{"compound": "NiMg2O3", "space_group": "P-3m1", "system": "temperature: 300", "method": "r2SCAN", "four-phonon scattering rate of heat-carrying phonons normalized to their total rate at 300 K (Boltzmann equation, r2SCAN functional) [%]": 6.4, "cutoff MFP giving half of the total lattice thermal conductivity at 300 K by the BTE with the r2SCAN meta-GGA [nm]": 34.0, "relative increase in r²SCAN κ_lat at T = 300 K on removing phonon-isotope scattering [%]": 6.8}
{"compound": "CdLi2Te2", "space_group": "P3m1", "method": "HSE06", "theoretical min. direct gap [eV]": 1.95}
{"compound": "Y2VO5", "space_group": "C2/c", "method": "r²SCAN+U", "calculated density [g/cc]": 4.57, "E_compound − E_competing phases [meV per atom]": 68}
{"compound": "Al2Zn10La", "space_group": "Fmmm", "method": "r2SCAN", "ρph(300 K) along the best-conducting direction (r2SCAN, SOC-corrected where applicable) [micro-ohm cm]": 16.21}
{"compound": "Pb7GeTe8", "space_group": "Fm-3m", "method": "r²SCAN+rVV10", "average volume per atom [Å^3/atom]": 33.4}
{"compound": "CsSbTe (111) surface", "space_group": "P2_1/m", "method": "PBEsol", "surface energy σ [J/m^2]": 0.16}
{"compound": "Mo2Nb2TlRbO12", "space_group": "R3m", "method": "r2SCAN", "calculated density [g/cc]": 5.61, "E_compound − E_competing phases [meV per atom]": 120, "cohesive energy of the solid [eV atom⁻¹]": 5.65}
{"compound": "Ga6Ni12Si", "space_group": "R-3", "method": "r2SCAN", "magnetic moment [μB per atom]": 0.00}
{"compound": "AlIn7Li4Ge4Sb4", "space_group": "R3m", "method": "r²SCAN+rVV10", "calculated density [g/cc]": 5.27, "cohesive energy of the solid [eV atom⁻¹]": 3.07}
{"compound": "Ta3HfB8", "space_group": "P6/mmm", "method": "r2SCAN", "E_f [eV atom⁻¹]": -0.78}
{"compound": "Pt2CdCuO6", "space_group": "Cmmm", "method": "HSE06", "theoretical band gap [eV]": 1.89}
{"compound": "PtNiO3", "space_group": "R-3", "method": "r²SCAN+U", "calculated density [g/cc]": 9.47, "E_compound − E_competing phases [meV per atom]": 10}
{"compound": "ZnHgBiBF4", "space_group": "C2", "method": "r2SCAN", "average volume per atom [Å^3/atom]": 22.2}
{"compound": "Pt5SiSb (101) surface", "space_group": "P4/mmm", "method": "r2SCAN", "surface energy σ [J/m^2]": 1.27}
{"compound": "ZnAl2GeSb4", "space_group": "I-42m", "system": "temperature: 300", "method": "r2SCAN", "c-axis phonon thermal conductivity κph at T = 300 K (Boltzmann transport equation, r²SCAN meta-GGA) [W m-1 K-1]": 26.69}
{"compound": "ordered SnAs1.5P0.5", "space_group": "Imm2", "method": "HSE06", "theoretical band gap [eV]": 1.41}
{"compound": "anti-B-sesquioxide-type Mg3N2", "method": "r²SCANh", "average volume per atom [Å^3/atom]": 11.4}
{"compound": "ScBiTe3", "space_group": "R3m", "method": "HSE06", "theoretical min. direct gap [eV]": 1.45}
{"compound": "NaLa2BiSeS", "space_group": "P-3m1", "method": "HSE06", "theoretical min. direct gap [eV]": 0.98}
{"compound": "VF2", "space_group": "Pa-3", "method": "r2SCAN", "E_f [eV atom⁻¹]": -3.03}
{"compound": "Nb4Sr3O8Te", "space_group": "P2_1/m", "system": "temperature: 300", "method": "r2SCAN", "Tr(κL)/3 of the isotopically pure material at 300 K (BTE, r2SCAN functional) [W m-1 K-1]": 8.33, "four-phonon scattering rate of heat-carrying phonons normalized to their total rate at 300 K (Boltzmann equation, r2SCAN functional) [%]": 5.0, "cutoff MFP giving half of the total lattice thermal conductivity at 300 K by the BTE with the r2SCAN meta-GGA [nm]": 19.2}
{"compound": "MoTiZnO6", "space_group": "P-42_1m", "method": "r²SCANh", "remark": "without LO-TO splitting", "ω_max(Γ) [cm-1]": 903}
{"compound": "TaTi2MgLiC2O3", "space_group": "R3m", "method": "PBEsol", "resistivity of a square wire of width 8 nm at 300 K [micro-ohm cm]": 32.2}
{"compound": "cubic Sc2O3", "system": "temperature: 300", "method": "Boltzmann equation in the hybrid HSE06", "orientationally averaged κph at T = 300 K from the BTE with HSE06 force constants [W m-1 K-1]": 14.22, "smallest principal value of the HSE06 BTE lattice thermal conductivity tensor at 300 K [W m-1 K-1]": 14.22, "κL anisotropy (max/min) at 300 K from the HSE06 phonon BTE": 1.00, "avg. phonon linewidth/frequency (300 K, BTE, HSE06) [%]": 1.20, "relative coherence contribution to the lattice thermal conductivity at 300 K (BTE, HSE06) [%]": 8.67, "measured": "thermal conductivity 16.5 W/(m K) (single crystal)"}
{"compound": "Sc4SbS3", "space_group": "P63/mmc", "method": "r2SCAN", "magnetic moment [μB per atom]": 0.00}
{"compound": "ReTi2Si", "space_group": "Ama2", "method": "PBEsol", "magnetic moment [μB per atom]": 0.00}
{"compound": "Ac3Au3As4", "space_group": "I-43d", "method": "HSE06", "theoretical min. direct gap [eV]": 0.54, "theoretical Eg^SOC [eV]": 0.39}
{"compound": "CuPd3O4", "space_group": "Cmmm", "system": "temperature: 300", "method": "Boltzmann equation in the hybrid HSE06", "remark": "without scattering by spins", "orientation-averaged phonon thermal conductivity at 300 K calculated with the HSE06 hybrid functional [W m-1 K-1]": 85.2, "smallest principal value of the HSE06 BTE lattice thermal conductivity tensor at 300 K [W m-1 K-1]": 76.65, "κL anisotropy (max/min) at 300 K from the HSE06 phonon BTE": 1.29}
{"compound": "Nb16Ca12Ba3KO48", "space_group": "Fm-3", "method": "r2SCAN", "B0 [GPa]": 186}
{"compound": "CuLiSi", "space_group": "Pnma", "method": "r2SCAN", "transparency bandwidth above the lowest plasmon energy [eV]": 0.00, "hyperbolic window width ΔE [eV]": 0.00, "CIELAB chroma C*ab": 2, "L* value": 87, "a* (CIE 1976 L*a*b*)": 0.00, "b* component in CIE L*a*b* color space": 2}
{"compound": "Be2GeSiN4", "space_group": "P-4m2", "system": "temperature: 300", "method": "Boltzmann equation in the hybrid HSE06", "orientationally averaged κph at T = 300 K from the BTE with HSE06 force constants [W m-1 K-1]": 144.39, "smallest principal value of the HSE06 BTE lattice thermal conductivity tensor at 300 K [W m-1 K-1]": 56.09, "κL anisotropy (max/min) at 300 K from the HSE06 phonon BTE": 3.36, "avg. phonon linewidth/frequency (300 K, BTE, HSE06) [%]": 0.20, "relative coherence contribution to the lattice thermal conductivity at 300 K (BTE, HSE06) [%]": 0.00}
{"compound": "InTiNb2O6", "space_group": "P63/mcm", "method": "r2SCAN", "B0 [GPa]": 162}